We ran r²SCAN with spin–orbit coupling on Cs₂ThU₃O₁₂ (R3̄m) and found that its electronic band gap at the r2SCAN+SOC level is 1.88 eV.
We ran r2SCAN on Np₂Ni₂In (P4/mbm) and found that its n(Np 6d) per atom summed over filled states is 2.7, its band center ε_6d − E_F of occupied Np states is -2.48 eV, its n(Np 5f) per atom summed over filled states is 4.1, its band center ε_5f − E_F of occupied Np states is -0.92 eV, its n(Ni 3d) per atom summed over filled states is 8.8 and its band center ε_3d − E_F of occupied Ni states is -2.09 eV.
When Th3SnC (Cmcm) is calculated with r2SCAN, the imaginary part of the interband dielectric function at 0.5 eV is 66, the imaginary part of the interband dielectric function at 0.75 eV is 56, the imaginary part of the interband dielectric function at 1 eV is 46, the imaginary part of the interband dielectric function at 1.25 eV is 29, the imaginary part of the interband dielectric function at 1.5 eV is 23 and the imaginary part of the interband dielectric function at 2 eV is 21.
When Sr2CaAsN (P4/mmm) is calculated with r²SCAN with spin–orbit coupling, the spin splitting of the valence band is 0.00 meV, the spin-splitting coefficient α_VB is 0.00 eV Å, the spin splitting Δ_CB is 0.00 meV and the linear spin-splitting coefficient of the conduction band is 0.00 eV Å.
We ran r2SCAN on Ba₄InIrO₈ (Cmmm) and found that its NN Ir–O separation is 1.95 Å, its NN In–O separation is 2.11 Å and its NN Ba–O separation is 2.58 Å.
We ran r2SCAN on Ta₂Nb₂Pd (I4/mmm) and found that its DOS at E_F with SOC is 0.77 per eV per atom.
We ran r²SCAN+rVV10 on Rb₂HgCdCl₆ (I4/m) and found that its theoretical band gap is 1.65 eV.
When Li3Rh2PaS6 (C2/m) is calculated with r2SCAN, the V/N is 17.1 Å^3/atom.
When ScPd₄Au₄ (I4/mmm) is calculated with r2SCAN, the average interband ε₂ between 800 and 2500 nm is 30.
When CoPd (R3̄m) is calculated with r2SCAN, the magnetic polarization J is 1.00 T and the spin polarization ratio at the Fermi level is -76 %. Measurements on CoPd (Fm-3m) find a saturation moment per atom of 1.16 μB (extrapolated to 0 K and infinite field, magnetic induction).
We ran r2SCAN on FrYSe₂ (R3̄m) and found that its r2SCAN band gap without spin-orbit coupling is 2.18 eV.
We ran r²SCAN+rVV10 on C12H14N6Ni (P-1) and found that its ΔE_hull is 193 meV atom⁻¹, its atomisation energy per atom is 4.83 eV per atom and its mass per unit volume is 1.56 g/cm³.